DFT results

| Crystal | Symmetry | Functional | Calculated E_g^dir [eV] |
|---|---|---|---|
| MgScSe2I | No. 119 | GGA-PBE | 1.815 |